{"formula": "W-for-Si substitution at the coherent TiSi2(C54)(001)/O-terminated SiO2(α-quartz)(0001) interface", "case": "substituting on the most open Si site, one solute atom per 0.59 nm², matched at 1:1 surface cells, rotated by 0.1°, SiO2 strained by -2.9% and -3.4%, with a the shortest axis and c the longest", "xc": "r²SCAN", "remark": "not checked against measurements; an idealized interface, with no sites tried inside the SiO2; may not be fully relaxed", "bulk-to-segregation-site energy difference for the solute, substitutional in bulk TiSi2 as reference (negative = exothermic segregation) [eV]": -0.41}
{"formula": "Mg replacing Ti at the (131) twin boundary in C54-phase TiSi2", "case": "on the Ti site 1.3 Å from the boundary plane, 1 solute atom per 0.73 nm², a < b < c setting", "xc": "r²SCAN", "remark": "not checked against measurements", "bulk-to-segregation-site energy difference for the solute, substitutional in bulk TiSi2 as reference (negative = exothermic segregation) [eV]": -0.11}
{"formula": "Co replacing Ti at the Si-terminated 3C-SiC(111)/C54 TiSi2(001) coincidence interface", "case": "substituting on the most open Ti site, one solute atom per 0.59 nm², matched at 3:7 surface cells, rotated by 10.7°, SiC strained by 1.6% and 1%, with a the shortest axis and c the longest", "xc": "r²SCAN", "remark": "not checked against measurements; an idealized interface, with no sites tried inside the SiC", "bulk-to-segregation-site energy difference for the solute, substitutional in bulk TiSi2 as reference (negative = exothermic segregation) [eV]": 0.54}
{"formula": "substitutional S on a Si site at the C54 TiSi2(001)/N-terminated TiN(111) coincidence interface", "case": "substituting on the most compressed Si site, one solute atom per 1.38 nm², matched at 7:19 surface cells, rotated by 4.2°, TiN strained by -3.1% and -3.6%, with a the shortest axis and c the longest", "xc": "r²SCAN", "remark": "not checked against measurements; an idealized interface, with no sites tried inside the TiN; the solute relaxes over 1 Å off that site", "bulk-to-segregation-site energy difference for the solute, substitutional in bulk TiSi2 as reference (negative = exothermic segregation) [eV]": 0.66}
{"formula": "P_Si at the coincidence-site interface between C54 TiSi2(001) and bilayer graphene", "case": "1 solute per 0.59 nm² of interface area, 1:4 surface unit-cell matching, 0.1° relative rotation, graphene strains -2.8% and -3.4%, a ≤ b ≤ c axis order", "xc": "RPBE+D4", "remark": "not checked against measurements; an idealized interface, with no sites tried inside the graphene", "E_seg at the most stable segregation site, relative to a substitutional site in bulk TiSi2 (negative if bound) [eV]": -0.44}
{"formula": "W substituting for Si at the coincidence interface of C54 TiSi2(001) with bcc Ta(110)", "case": "one solute atom per 1.18 nm², matched at 6:15 surface cells, rotated by 10.7°, Ta strained by 1.6% and 0.2%, with a the shortest axis and c the longest", "xc": "RPBE", "remark": "not checked against measurements; an idealized interface, with no sites tried inside the Ta", "E_seg at the most stable segregation site, relative to a substitutional site in bulk TiSi2 (negative if bound) [eV]": -2.02}
{"formula": "Si_Ti at the coincidence-site interface between C54 TiSi2(001) and wz-AlN(000-1) terminated by N", "case": "substituting for Ti 3.0 Å from the interface plane, one antisite atom per 0.79 nm², matched at 4:9 surface cells, rotated by 0.1°, AlN strained by 2.5% and 1.9%, with a the shortest axis and c the longest", "xc": "r²SCAN", "remark": "not checked against measurements; an idealized interface, with no sites tried inside the AlN", "bulk-to-segregation-site energy difference for the solute, substitutional in bulk TiSi2 as reference (negative = exothermic segregation) [eV]": -1.87}